DFT results

Ba2Sr3Ta4O15 (P3m1) | DFT-r2SCAN (remark: doubtful: the cell and its end members may not have kept one structure) | formation energy referenced to the P$\bar{3}$m1 phases of Ba$_{5}$Ta$_{4}$O$_{15}$ and Sr$_{5}$Ta$_{4}$O$_{15}$ 3.690 meV/atom